DFT results

Compound & Symmetry & Functional & per-axis rms displacement of Lu atoms from equilibrium at 0 K [Å] & per-axis rms displacement of Zn atoms from equilibrium at 0 K [Å] & per-axis rms displacement of P atoms from equilibrium at 0 K [Å] & per-axis rms displacement of O atoms from equilibrium at 0 K [Å] \\
\hline
LuOPZn & R-3m & r²SCAN & 0.031 & 0.046 & 0.047 & 0.055 \\